{"formula": "GaAl5", "sg": "C2/m", "xc": "PBEsol", "average volume per atom [A^3/atom]": 16.4}
{"formula": "anatase TiO2", "sg": "I41/amd", "case": "(110) surface, 6.7 Å film", "xc": "HSE06", "ionization potential [eV]": 7.50, "lab value": "TiO2 (anatase, I41/amd): ionisation energy 7.3 eV (valence band maximum relative to vacuum)"}
{"formula": "Al8P3As2Sb3", "sg": "P3m1", "case": "neutral Sb-on-Al antisite (next to 1 As and 3 Sb), 48-atom cell", "xc": "HSEsol", "calculated largest energy gap near the Fermi level [eV]": 1.016, "calculated ε(lowest unoccupied) − ε(highest occupied) [eV]": 1.016}
{"formula": "TaTiSi2", "case": "(010) film, about 10 Å thick (on the ordered crystal's own axes), with Hf for the outermost Ta", "xc": "PBEsol", "density of states at the Fermi level [states/eV per atom]": 0.718}
{"formula": "LiFe6Ge4", "sg": "No. 166", "case": "(0001) surface plane, 19.1 Å thick film", "xc": "LDA", "remark": "doubtful: it includes the strain energy of another functional's geometry", "γ_surf [J/m²]": 1.99}
{"formula": "tetragonal hafnium dihydride", "case": "neutral nitrogen in an interstitial position (N_i), cell size N_atoms = 24", "xc": "PBEsol", "electronic DOS in a window of about ±0.4 eV centered on the Fermi energy [states/eV per atom]": 0.251}
{"formula": "Li2MgPb", "sg": "No. 194", "case": "(0001) surface plane, 17.3 Å thick film", "xc": "r2SCAN+D3(BJ)", "remark": "doubtful: it includes the strain energy of another functional's geometry", "γ_surf [J/m²]": 0.46}
{"formula": "GeSiO4", "sg": "No. 65", "case": "(100) surface plane, 6.1 Å thick film", "xc": "PBEsol", "γ_surf [J/m²]": 1.03}
{"formula": "ZrAlB4", "sg": "Pmmm", "case": "neutral Al-on-Zr antisite, 24-atom cell, from the pure elements", "xc": "SevenNet-0 (machine-learned potential)", "defect formation enthalpy ΔH_f [eV]": 2.82}
{"formula": "Fe3Co2Ni", "sg": "P-3m1", "xc": "PBE", "electronic DOS in a window of about ±0.4 eV centered on the Fermi energy [states/eV per atom]": 1.022, "spin polarization ratio near the Fermi energy [%]": -70.60, "maximum local spin moment [Bohr magnetons]": 2.768}
{"formula": "ZrSSe", "sg": "No. 156", "case": "neutral sulfur-on-selenium antisite (S_Se) (site 1 of 3), 36-atom host supercell, chemical potentials taken from the elemental phases", "xc": "PBE+D3(BJ)", "defect formation enthalpy ΔH_f [eV]": -0.53}
{"formula": "Pb2HfZrO6", "sg": "No. 99", "xc": "PBEsol", "mixing energy relative to PbHfO3 and PbZrO3 in the P4mm structure [meV per atom]": 0.823}
{"formula": "ε-indium monoselenide", "case": "2D slab, 3L", "xc": "PBEsol+D3(BJ)", "ionization potential [eV]": 5.46}
{"formula": "LuSc3N4", "sg": "No. 166", "xc": "PBEsol", "unit-cell edge length a [Å]": 3.205, "c [Å]": 31.37}
{"formula": "ZnHfO3", "sg": "No. 161", "xc": "rSCAN", "calculated energy band gap [eV]": 4.23}
{"formula": "GeSi2N4", "sg": "I-42d", "case": "neutral N vacancy, 28-atom cell, from the pure elements", "xc": "MACE-MPA-0 (machine-learned potential)", "defect formation enthalpy ΔH_f [eV]": 3.38}
{"formula": "Y2Sc2AlPN4", "sg": "Imm2", "case": "neutral Sc vacancy (6-fold site), 30-atom cell", "xc": "BLYP", "remark": "doubtful", "cell spin magnetic moment [Bohr magnetons]": 1, "maximum local spin moment [Bohr magnetons]": 0.301}
{"formula": "Sc2ZrAs2Se2", "sg": "Pmmm", "case": "neutral As vacancy (6-fold site), 28-atom cell", "xc": "LDA", "electronic DOS in a window of about ±0.4 eV centered on the Fermi energy [states/eV per atom]": 0.463}
{"formula": "SnGeSe2", "sg": "No. 26", "case": "2D slab, 2L", "xc": "PBE", "remark": "doubtful", "ionization potential [eV]": 4.86}
{"formula": "Ga3In2Sb5", "sg": "No. 160", "xc": "PBEsol", "remark": "doubtful", "electronic DOS in a window of about ±0.4 eV centered on the Fermi energy [states/eV per atom]": 0.046}
{"formula": "LiAlNi4Se8", "sg": "I-4m2", "case": "neutral Se-on-Ni antisite, 28-atom cell", "xc": "AM05", "electronic DOS in a window of about ±0.4 eV centered on the Fermi energy [states/eV per atom]": 0.614}
{"formula": "Zr2Ni", "sg": "I4/mcm", "case": "(101) surface, 10.0 Å film", "xc": "PBEsol", "average nearest-neighbor distance [Å]": 2.608, "film thickness (nucleus to nucleus) [Å]": 8.560, "shortest nearest-neighbor distance [Å]": 2.525}
{"formula": "WSeS (tungsten sulfoselenide)", "sg": "No. 12", "case": "2D slab, 1L", "xc": "PBE+D3(BJ)", "ionization potential [eV]": 5.31}
{"formula": "MoW2S6", "sg": "No. 8", "xc": "PBE+D3(BJ)", "crystal density [g/cm3]": 6.994, "average nearest-neighbor distance [Å]": 2.404, "unit-cell edge length a [Å]": 5.467, "b-axis lattice constant [Å]": 9.470, "c [Å]": 6.286, "β (conventional cell) [°]": 106.9}